HSE06 run on 4H-SiC, Zn substituting for Si (Zn(Si)), 4H phase, S = 3/2 center at the Si h site, net charge +1 e, local symmetry close to C_3v finished: N↑ − N↓ summed over all C atoms = 2.66 electrons, N↑ − N↓ summed over all Si atoms = 0.11 electrons, N↑ − N↓ summed over all Zn atoms = 0.23 electrons